ScHf2N [P6_3/mmc], -1.2% uniaxial strain parallel to [11-20] by LDA → DOS within ~0.2 eV of EF 1.046 states/eV per atom
CuMgAs [P6_3/mmc] by HSE12s (remark: doubtful) → computed energy gap 0.23 eV
Au2Pt3 [P-3m1] by SevenNet-l3i5 (machine-learned potential) → ΔEf 0.05 eV atom⁻¹
Tl2NaKO2 [Cm] by r2SCAN+D3(BJ)-ATM → low-frequency dielectric constant 9.7
RuNiPd8V2 [C2/m], [010] axis strained by +2.4%, remaining dimensions unchanged by WC → DOS within ~0.4 eV of EF 1.163 states/eV per atom
GeBi4Te7 [P-3m1], (0001) biaxial strain, ε∥ = -3%, ε⊥ = 0 by GFN1-xTB (tight binding) → lowest q = 0 optical phonon frequency ν_opt (minus sign if imaginary) -146.6 cm^-1
SrGeP2 [I-42d] by GLLB-SC → mh* (harmonic average over directions) 0.393 mₑ
MgScNO [P4/mmm], +2.4% uniaxial strain along [001], other dimensions held by PBEsol → E_strained − E_unstrained 5.674 meV atom⁻¹, σ_uniaxial (tensile > 0) 7.295 GPa
Pt3Hf5 [P-4m2], +1% uniaxial strain parallel to [001] by optPBE-vdW → DOS within ~0.2 eV of EF 0.747 states/eV per atom, E_strained − E_unstrained 1.636 meV atom⁻¹, σ_uniaxial (tensile > 0) 2.602 GPa
Hf2N [R-3m] by r2SCAN → atomic volume 15.5 Å3/atom
TaMoCo2 [Cmmm] by vdW-DF2 (remark: without LO-TO splitting) → maximum zone-center phonon frequency (no LO-TO splitting) 234 cm^-1
ZrSe2I2 [C2/m], (001) biaxial strain, ε∥ = +2%, ε⊥ = 0 by evGW@r2SCAN → computed direct gap Eg,dir 2.688 eV
3R-WS2, under biaxial strain of +2.4% in the (0001) plane by r2SCANh → computed energy gap 1.29 eV; vs experiment: unstrained WS2 (3R, R3m): optical gap 2.07 eV
CaRb2BrClI2 [Immm] by r2SCAN → ΔEf -2.18 eV atom⁻¹
MoV [Pm-3m] by r2SCAN → mass density 8.508 g cm⁻³, mean nearest-neighbour distance 2.651 angstrom, average nearest-neighbor distance around Mo (CN = 8) 2.651 angstrom, average nearest-neighbor distance around V (CN = 8) 2.651 angstrom
Al5Cr [P6_322] by PBEsol+DMFT → maximum long-time d-shell magnetic moment in the paramagnetic phase 0.332 μB, maximum instantaneous local moment of a d shell 2.068 μB, quasiparticle mass enhancement factor m*/mb 1.301
Al3InAsP3 [Amm2] by PBEsol → atomic volume 22.2 Å3/atom
La3Bi2Te [Immm] by HSE06 → atomic volume 35.5 Å3/atom
ordered Cs0.75K0.25H [Cmmm] by HSE06 → ΔEf -0.18 eV atom⁻¹
In4P2AsSb [I-4] by HSE06 → ΔEf -0.29 eV atom⁻¹
Al2Ga2As3Sb [Fmm2] by MACE-MPA-0 (machine-learned potential) → G_VRH 29.90 GPa, aggregate Young's modulus Y (VRH) 77.34 GPa, ν (Hill average) 0.294, theoretical Vickers hardness (Hv, empirical model) 4.514 GPa, polycrystalline longitudinal elastic wave velocity vl 4.770 km/s, transverse sound velocity vt of the polycrystalline aggregate 2.579 km/s
Zr2Ti2N3 [C2/m], in the unit cell of Ti2V2N3 by PBEsol → resistivity ρ at 300 K 17.9 micro-ohm cm
Cs2ThPbS4 [P2/m] by PBEsol (remark: doubtful) → mh* (harmonic average over directions) 0.532 mₑ
1T-TiS2, [11-20], [1-100] shear strain component = +1.12% by SCAN+rVV10 (remark: doubtful: the gap is so narrow that the bands may be crossed or inverted) → computed energy gap 0.11 eV; vs experiment: unstrained TiS2 (CdI2 type, P-3m1): band gap 0.3 eV (single crystal)